Crystal  Space group  Case  Theory  Remark  Result
N-for-O substitution in amorphous In-Ga oxide with 2 In to every 1 Ga  -  oxygen site, original nearest neighbors: Ga 1.90 Å, In 2.03 Å, In 2.18 Å  r2SCAN meta-GGA  a learned potential made the glass; not checked against measurements, and a related check on crystals missed; one site in one model  (−1/+1) level relative to the valence band maximum 1.40 eV
alpha-molybdenum(IV) telluride  -  B at an interstitial site  DD-RSH-CAM  a lower state may be missing; a charge may not be stable; this method missed its lab check  (0/+1) level relative to the valence band maximum 0.54 eV; (0/+1) level's depth below the conduction band minimum 0.60 eV; (−1/0) level relative to the valence band maximum 0.74 eV; (−1/0) level's depth below the conduction band minimum 0.40 eV
zincblende SiGe  -  Ga–vacancy complex (Ga_Si–Vac_Si), ordered-alloy cell, N↑ − N↓ equivalent to 1 μB with defect charge 0 and 0 μB with defect charge -1  HSE06 hybrid DFT  the same atoms are lower as another defect; the spin is unsure; may be a broken-symmetry spin state  (−1/0) level relative to the valence band maximum 0.28 eV; (−1/0) level's depth below the conduction band minimum 0.82 eV
2H-WSe2  P63/mmc  Cr on W's site  r2SCAN+rVV10 with HSE06 band edges  a lower state may be missing; less sure for a partly filled d or f shell; this method missed its lab check  (−1/0) level relative to the valence band maximum 1.03 eV; (−1/0) level's depth below the conduction band minimum 0.47 eV
monoclinic HfO2  P21/c  interstitial Ru  r2SCAN with HSE06 band edges  a lower state may be missing; less sure for a partly filled d or f shell; an unsure finite-size correction; the host's gap may be too narrow  (+3/+4) level relative to the valence band maximum 1.06 eV; (+3/+4) level's depth below the conduction band minimum 4.62 eV; (+2/+3) level relative to the valence band maximum 1.82 eV; (+2/+3) level's depth below the conduction band minimum 3.86 eV
alpha-calcium difluoride  -  Ti at an interstitial site  DD-RSH-CAM  a lower state may be missing; less sure for a partly filled d or f shell; the host's gap may be too wide; this method missed its lab check  (+1/+2) level relative to the valence band maximum 11.42 eV; (+1/+2) level's depth below the conduction band minimum 1.92 eV; (0/+1) level relative to the valence band maximum 12.69 eV; (0/+1) level's depth below the conduction band minimum 0.65 eV
wurtzite beryllium monoxide  P63mc, #186  Cu at an interstitial site  G0W0 from r2SCAN + r2SCAN relaxation energies  a lower state may be missing; less sure for a partly filled d or f shell; the carriers may be the host's own; the host's gap may be too narrow; not converged with the cell's size; not checked against measurements  (+1/+2) level relative to the valence band maximum 2.92 eV; (−1/+1) level relative to the valence band maximum 8.34 eV
4H-carborundum  -  As–O complex (As_Si–O_C), most favourable atomic arrangement for each defect charge  DD-r2SCAN  not checked against measurements  (+1/+2) level relative to the valence band maximum 0.75 eV; dε(+2/+1)/dP, referenced to the VBM 5 meV/GPa; rate of change with pressure of EC − ET for the (+2/+1) level -2 meV/GPa
monoclinic As2Se3  P21/c  Al on As's site, on the 4e site with 3 Se neighbours at a mean 2.42 Å  DD-RSH-CAM  a charge may not be stable; a lower state may be missing  (−2/0) level relative to the valence band maximum 1.95 eV; (−2/0) level's depth below the conduction band minimum 0.24 eV
alpha-quartz silicon(IV) oxide  -  C–Cu complex (C_Si–Cu_i), most favourable atomic arrangement for each defect charge  HSEsol  not checked against measurements  (0/+1) level relative to the valence band maximum 4.99 eV; dε(+1/0)/dP, referenced to the VBM 356 meV/GPa; rate of change with pressure of EC − ET for the (+1/0) level -252 meV/GPa
beta-gallia  -  Si dopant on an O site, Wyckoff position 4i, 3-fold coordinated by Ga, average bond length 1.87 Å  HSE06 hybrid DFT  the host's gap may be too narrow  (+2/+4) level relative to the valence band maximum 3.23 eV; (+2/+4) level's depth below the conduction band minimum 1.00 eV; (0/+2) level relative to the valence band maximum 3.36 eV; (0/+2) level's depth below the conduction band minimum 0.87 eV
h-boron nitride  -  Sc dopant on a B site  G0W0 from r2SCAN + r2SCAN+rVV10 relaxation energies  less sure for a partly filled d or f shell; may be too deep; the host's gap may be too narrow; not converged with the cell's size; not checked against measurements  (−1/0) level relative to the valence band maximum 5.59 eV
an extra Al atom in amorphous AlN  -  mean over cells' lowest sites  r2SCAN meta-GGA  not checked against measurements; a learned potential made the glass; an electronic state is unsure; a charge between them is left out, as it didn't stay on the guest  (+1/+3) level relative to the valence band maximum 1.32 eV
interstitial Ga in a bond-switching model of normal-density amorphous SiO2  -  averaged over the lowest-energy site in each cell  DD-PBE0 on r2SCAN geometries  not checked against measurements; the glass is a bond-switching model  (+1/+3) level relative to the valence band maximum 2.97 eV; (0/+1) level relative to the valence band maximum 7.61 eV
diamond cubic Si  Fd-3m  Ga on Si's site next to Zn on Si's site, in its lowest form at each charge  r2SCAN meta-GGA  -  (−1/0) level relative to the valence band maximum 0.11 eV; dε(0/-1)/dP, referenced to the VBM -2 meV/GPa; rate of change with pressure of EC − ET for the (0/-1) level -16 meV/GPa
wurtzite GaN  P63mc  In on Ga's site next to a vacancy of N, net spin 0 μB at charge +1 and 1 μB at charge 0  HSE06 hybrid DFT  -  (0/+1) level relative to the valence band maximum 3.05 eV; (0/+1) level's depth below the conduction band minimum 0.16 eV
ferroelectric LiTaO3  R3c  interstitial Cl  r2SCAN with HSE06 band edges  a lower state may be missing; an unsure finite-size correction; the host's gap is unsure; the guest may have taken a host atom's site  (+3/+5) level relative to the valence band maximum 0.94 eV; (+3/+5) level's depth below the conduction band minimum 4.50 eV
beta-trisilicon tetranitride  -  Ge dopant on a Si site, total spin moment of 1 μB in the -1 charge state and 0 μB in the -2 charge state  r2SCAN meta-GGA  one charge is never the lowest (negative U); it has rearranged away from the named sites; this method missed its lab check  (−2/−1) level relative to the valence band maximum 3.10 eV; (−2/−1) level's depth below the conduction band minimum 1.89 eV
rhombohedral barium titanium oxide  -  B dopant on an O site  DD-RSH-CAM  an unsure finite-size correction  (+4/+5) level relative to the valence band maximum 3.53 eV; (+4/+5) level's depth below the conduction band minimum 1.77 eV
wurtzite aluminium nitride  P63mc, #186  Ni dopant on an Al site, total spin moment of 3 μB in the 0 charge state and 2 μB in the -1 charge state  DD-r2SCAN  -  (−1/0) level relative to the valence band maximum 2.51 eV; (−1/0) level's depth below the conduction band minimum 4.13 eV
rutile SnO2  P42/mnm  Ag on Sn's site, in its lowest form at each charge  DD-r2SCAN  not checked against measurements  (0/+1) level relative to the valence band maximum 1.33 eV; dε(+1/0)/dP, referenced to the VBM 16 meV/GPa; rate of change with pressure of EC − ET for the (+1/0) level 38 meV/GPa
cubic yttrium(III) oxide  Ia-3, #206  B dopant on an O site  G0W0 from r2SCAN + r2SCAN relaxation energies  the host's gap may be too narrow; not converged with the cell's size; not checked against measurements  (−1/0) level relative to the valence band maximum 4.70 eV
alpha-aluminium oxide  R-3c, #167  Ru at an interstitial site, total spin moment of 1 μB in the +1 charge state and 2 μB in the 0 charge state  r2SCAN meta-GGA  the spin is unsure; this method missed its lab check  (0/+1) level relative to the valence band maximum 5.34 eV; (0/+1) level's depth below the conduction band minimum 1.82 eV
Sn-site Mg in free-standing 1T-SnS2 single layer  -  -  rev-vdW-DF2  one charge is never the lowest in HSE06 (negative U); its spin or shape changed in this method; such values missed their lab check  (−1/0) level relative to the valence band maximum 1.41 eV; (−1/0) level's depth below the conduction band minimum 0.08 eV; vacuum-referenced (0/-1) charge transition level -5.54 eV; (−2/−1) level relative to the valence band maximum 1.23 eV; (−2/−1) level's depth below the conduction band minimum 0.25 eV; vacuum-referenced (-1/-2) charge transition level -5.71 eV